DFT results

Formula  Symmetry  Case  Theory  Remark  Result
RbPbSbCl₆  No. 149  at a pressure of 1.5 GPa  BLYP  -  ε∞ (isotropic average) 3.457; polarization-averaged long-wavelength refractive index 1.859; ne − no -0.158
SrPb₂Se₃  No. 164  -  GGA-PBEsol  doubtful  ε∞ (isotropic average) 11.13; mean κ_lat (T = 300 K) 1.292 W/m-K; κ_lat ⊥ c at 300 K 1.277 W/m-K; lattice thermal conductivity in the c direction at 300 K 1.322 W/m-K; isotropic average of the lattice thermal conductivity tensor at 300 K in the absence of isotopic disorder 1.296 W/m-K; polarization-averaged long-wavelength refractive index 3.336
MgCdSi₂As₄  No. 82  under uniaxial strain of +2.4% in the [110] direction, other dimensions fixed  GGA-PBEsol  doubtful  ε∞ (isotropic average) 12.11; polarization-averaged long-wavelength refractive index 3.480
Cs₂GaCl₅  No. 107  constrained to the Cs₂InCl₅ lattice  HLE16  -  ε∞ (isotropic average) 2.094; polarization-averaged long-wavelength refractive index 1.447; ne − no -0.033